Computed values

| Crystal | System | Theory | Remark | Stable defect charge at EF − EV = 0, with EV that of Al₀.₂₅Ga₀.₇₅N [e] | q (EF at Al₀.₂₅Ga₀.₇₅N CBM) [e] |
|---|---|---|---|---|---|
| Ga vacancy with added 2 H near the interface of Si3N4 on the polar faces of Al0.25Ga0.75N | site in Al₀.₂₅Ga₀.₇₅N, distance to interface 1 = 3.2 Å, Al₀.₂₅Ga₀.₇₅N(0001) metal face next to Si₃N₄ | TASK | one site in one model; shallow levels aren't counted | 0.00 | -1 |